Simulation summary

We ran r²SCAN on La2Mg3Ag2 (C2/m) and found that its mean Bader charge (La) is 1.21 e, its mean Bader charge (Mg) is 0.54 e and its mean Bader charge (Ag) is -2.01 e.

We ran r²SCAN on Y2Pd4GaGe3 (P-4m2) and found that its mean Bader charge (Y) is 1.79 e, its mean Bader charge (Pd) is -0.87 e, its mean Bader charge (Ga) is 0.27 e and its mean Bader charge (Ge) is -0.12 e.